Q: What does r²SCAN give for the (023) surface of Hf3BeN (space group Cmcm)?
A: The work function is 4.15 eV.

Q: What does r²SCAN give for the (110) facet of Sc₃Ag₄Al₄ (space group Immm, orthorhombic)?
A: The work function is 3.91 eV.

Task: estimate the r2SCAN+rVV10 result for the (001) facet of Y₃ReC₃ (space group Cmcm, orthorhombic).
Answer: work function 3.45 eV

Task: estimate the r2SCAN+rVV10 result for the (0001) facet of NdZnI (space group P-3m1, trigonal).
Answer: work function 4.42 eV

Task: estimate the r²SCAN result for the (10-17) facet of La₂NiAl₆Si₄ (space group R-3m, rhombohedral) (nonmagnetic calculation).
Answer: work function 3.65 eV

Task: estimate the r²SCAN result for the (102) facet of DyTaN₂ (space group Pnma, orthorhombic).
Answer: work function 2.55 eV

Task: estimate the r²SCAN result for the (115) facet of TcFe₈ (space group Fmmm, orthorhombic).
Answer: work function 4.45 eV

Q: What does r2SCAN+rVV10 give for the (10-12) facet of Sc₃Bi₂Se (space group P6₃/mmc, hexagonal)?
A: The work function is 3.86 eV.

Q: What does r2SCAN+rVV10 give for the (011) surface of Y5In2O2 (space group Imma)?
A: The work function is 3.34 eV.

Task: estimate the r²SCAN result for the (103) surface of ZrFe2Si2 (space group I4/mmm) (no spin).
Answer: work function 4.79 eV

Q: What does r²SCAN give for the (103) facet of Ca₄In₂N (space group I4₁/amd, tetragonal)?
A: The work function is 2.94 eV.

Q: What does r²SCAN give for the (21-31) facet of Zr₂CoAl₃ (space group R-3m, rhombohedral)?
A: The work function is 3.87 eV.

Task: estimate the r²SCAN result for the (11-22) surface of Nb2PdAl3 (space group P63/mmc).
Answer: work function 4.34 eV

Q: What does r²SCAN give for the (211) facet of B2 TiRu?
A: The work function is 3.65 eV.

Q: What does r²SCAN give for the (10-12) surface of hcp Y (space group P63/mmc)?
A: The work function is 2.82 eV.
Experimentally, Y (hcp, P63/mmc) has a work function of 3.1 eV (polycrystal).

Q: What does RPBE give for the (100) facet of Lu₂Ni₂₁B₆ (space group Fm-3m, cubic) (nonmagnetic calculation)?
A: The work function is 3.70 eV.

Task: estimate the r²SCAN result for the (20-21) facet of CaCu5-type lanthanum pentanickel.
Answer: work function 3.71 eV
In experiments on LaNi5 (phase not stated), the work function is 3.47 eV (1200 to 1450 K, thermionic, at maximum emission current, thermionic emission).

Q: What does r2SCAN+rVV10 give for the (100) facet of La₅Ge₂C₂ (space group Pbam, orthorhombic)?
A: The work function is 2.77 eV.

Task: estimate the r²SCAN result for the (112) facet of ScNb₂Al₄ (space group I4/mmm, tetragonal).
Answer: work function 4.05 eV

Task: estimate the r²SCAN result for the (10-11) facet of ThHf₂N₃ (space group P-3m1, trigonal).
Answer: work function 3.03 eV

Task: estimate the r²SCAN result for the (203) facet of V₃Mn₂Ru (space group P4/mmm, tetragonal).
Answer: work function 3.99 eV

Q: What does r²SCAN give for the (100) surface of NaAu2Si (space group Pnma)?
A: The work function is 3.21 eV.

Q: What does r²SCAN give for the (112) facet of UMgPd₆ (space group P4/mmm, tetragonal)?
A: The work function is 4.17 eV.

Q: What does r²SCAN give for the (114) facet of tetragonal molybdenum monoboride?
A: The work function is 4.47 eV.

Task: estimate the r²SCAN result for the (010) surface of Sc3Ni2Al4 (space group Cmcm).
Answer: work function 3.54 eV

Task: estimate the r²SCAN result for the (010) surface of FeNiSb4 (space group P2/m).
Answer: work function 4.50 eV

Task: estimate the r²SCAN result for the (112) facet of GdNiGa₂ (space group Cmcm, orthorhombic).
Answer: work function 3.86 eV

Q: What does r2SCAN+rVV10 give for the (010) facet of Pr₂InTe (space group Cmcm, orthorhombic)?
A: The work function is 3.50 eV.

Task: estimate the r²SCAN result for the (001) facet of Nb₅AlC₂ (space group Immm, orthorhombic).
Answer: work function 4.26 eV

Task: estimate the r²SCAN result for the (213) facet of Ti₄VGa₃ (space group I4/mmm, tetragonal).
Answer: work function 3.88 eV

Task: estimate the r²SCAN result for the (010) facet of Zr₃AsN (space group Cmcm, orthorhombic).
Answer: work function 4.48 eV

Task: estimate the r²SCAN result for the (201) facet of LaIrSi (space group P2₁3, cubic).
Answer: work function 3.50 eV